Computed values

According to r2SCAN+SOC, SiTi3 (Fm-3m) has a DOS within ~0.2 eV of EF of 0.522 states/eV per atom, a maximum site-projected spin moment of 1.195 μ_B and a maximum absolute m_orb over all atomic sites of 0.014 μ_B. At the LDA level, Al4CuRu (C2/m) shows a formation energy from the elements of -0.36 eV/atom. According to MACE-MPA-0 (machine-learned potential), wolfram (Im-3m) (-1% uniaxial strain parallel to [110]) has an energy relative to the unstrained structure of 1.988 meV atom⁻¹ and a uniaxial tensile stress (negative in compression) of -3.991 GPa. At the PBEsol level, Cd2Sn3O8 (C2/m) shows a bulk modulus K of 111 GPa. At the PBEsol level, ordered RuAs1.5P0.5 (Pm) shows a formation energy from the elements of -0.48 eV/atom. According to PET-MAD-S 1.6 (machine-learned potential), ordered Mg0.2Cd0.4Hg0.4Se (C2) has a formation energy from the elements of -0.70 eV/atom. At the r²SCAN level, ordered Ga0.625Al0.375As (R3m) (+1% uniaxial strain parallel to [11-20]) shows a calculated minimum direct energy gap of 1.131 eV. According to HSE06, Cl2F2Ru (Cmmm) (remark: not the ground state) has a calculated band gap Eg of 2.40 eV. At the TASK level, AsB3In2N4 (Imm2) shows a DOS within ~0.2 eV of EF of 0.183 states/eV per atom. At the PBEsol level, AuCaO2 (Cmmm) (cell parameters taken from SrAuO2) shows a calculated band gap Eg of 0.00 eV. According to PBEsol, N5Nb2Ti3 (P-6m2) has a volume of 10.0 Å^3/atom. According to r²SCAN, CNbTi (P3m1) (P3m1 ordering, 25% unlike pairs) has a volumetric mass density of 6.208 g cm⁻³, an average nearest-neighbor distance of 2.156 angstrom, a unit cell dimension a of 3.090 angstrom and a lattice parameter c of 19.77 angstrom.